Task: estimate the r2SCAN shifted to the HSE06 gap result for Mg3CrN3 [Cmcm].
Answer: index of refraction for a-polarized light (589 nm) 2.59, refractive index for 589 nm light polarised parallel to the b-axis 2.76 and refractive index at 589 nm for light polarized along c 5.79

Task: estimate the r2SCAN+U+rVV10 shifted to the HSE06 gap result for CrF5 [C2/c].
Answer: refractive index at 589 nm for light polarized along c 1.82, refractive index for 589 nm light polarised parallel to the b-axis 2.07 and refractive index along a* (λ = 589 nm) 2.15

Task: estimate the r2SCAN+rVV10 shifted to the HSE06 gap result for C10H16ClN3O3 [P-1].
Answer: n(589 nm) at 23° from the a axis 1.58, refractive index at 589 nm at 16° to the c axis 1.81 and principal refractive index at 589 nm (37° from b) 2.60

Q: What does r2SCAN shifted to the HSE06 gap + SOC give for rhombohedral K5AtCl4 [R-3m]?
A: The refractive index perpendicular to the c axis at 589 nm is 1.67 and the refractive index at 589 nm for light polarized along c is 1.68.